Calculated properties

## subsurface interstitial O under the TiN(100) surface, 1.4 O atoms/nm², most stable site 2.15 to 4.3 Å deep
rev-vdW-DF2 results
remark: this method missed its lab check on pure metals
absorption energy (O taken from gaseous H2O minus H2, negative if exothermic): 4.08 eV
energy relative to O on the surface: 4.60 eV

## P_W in free-standing monolayer 2H-WS$_2$
HSE06 hybrid DFT results
remark: a lower bound, as the guest's own compounds aren't counted; not checked against measurements
formation energy when neutral (W-rich, with P from black P): 5.68 eV
formation energy when neutral (S-rich, with P from black P): 2.94 eV

## Mn at the Rh(111)/TiN(111) coincidence interface with N-terminated TiN, 1 solute per 1.00 nm², 16:13 surface unit cell match, twist angle 13.9°, TiN strain -0.4% and -0.4%
r2SCAN meta-GGA results
remark: this method missed its lab check; an idealized interface, with no sites tried inside the TiN; the host has moments that may be an artifact
Rice-Wang change in the work of separation per solute atom (negative if embrittling) (solute on the TiN fracture surface): -0.08 eV
change in the work of separation per area (solute on the TiN fracture surface): -0.01 J/m²

## cuprite (Cu$_2$O), vacancy on the Cu sublattice (VCu), μ$_{tot}$(q = 0) = 1 μB, μ$_{tot}$(q = -1) = 0 μB, q = 0 in a metastable atomic configuration
HISS results
remark: from an extrapolated curve; such barriers missed their lab check, and real ones can be far lower
classical capture barrier from the configuration-coordinate curves (hole capture at charge -1): 0.51 eV

## amorphous Ga$_2$O$_3$, O atom (bonded to 3 Ga; 3.05 Å from the defect) at interstitial H (charge -1; as H on metal; nearest metals Ga at 1.6 Å, Ga at 2.5 Å, Ga at 3.0 Å, Ga at 3.2 Å and Ga at 3.3 Å)
r2SCAN meta-GGA results
remark: such values missed their lab check; a learned potential made the glass; usually not the lowest form at this charge; includes a lasting rearrangement of the glass
quadrupole coupling C_Q of ¹⁷O: 5.18 MHz
field-gradient asymmetry η: 0.62

## otherwise H-covered InN(0001), reaction C2H5* + H* → C2H6(g) (recombinative desorption) at two neighbouring top atoms (In-C2H5 and In-H), H on three top atoms in four, 1.30 nm² cell
r²SCAN+rVV10 results
remark: this method missed its lab check on barriers
activation barrier: 1.74 eV

## SiO$_2$/Si(001) structure after nitridation, Si dangling bond (backed by three O) with added OH (charge 0; 5.4 Å into the amorphous SiO2 from the interface; nearest its centre are O at 0.4 Å, H at 1.0 Å and Si at 1.3 Å) in a stack
PBEsol on HSE06 geometries results
remark: atoms' shifts narrowly missed their lab check; one small model of the interface
initial-state Si 2p binding-energy shift caused by the defect (one atom 1.3 Å from the defect's centre): 0.29 eV
initial-state O 1s binding-energy shift caused by the defect (one atom 2.3 Å from the defect's centre, the lower in value of 2 sorts there): -0.01 eV
initial-state O 1s binding-energy shift caused by the defect (one atom 2.3 Å from the defect's centre, the higher in value of 2 sorts there): 0.06 eV
initial-state O 1s binding-energy shift caused by the defect (one atom 2.4 Å from the defect's centre): -0.05 eV
initial-state O 1s binding-energy shift caused by the defect (one atom 2.8 Å from the defect's centre): 0.42 eV
initial-state O 1s binding-energy shift caused by the defect (one atom 3.0 Å from the defect's centre): -0.13 eV

## F interstitial in low-density amorphous InGaZnO$_4$ (5.53 g/cm³), site where it relaxes to a fluoride ion in the -1 charge state, F coordinated to Zn (2.00 Å) and In (2.06 Å), Fermi level at the CBM, relative to ½F$_2$
HSE06 (relaxed in HSE06) results
remark: a learned potential made the glass; not checked against measurements; one site in one model
formation energy (charge -1): -3.92 eV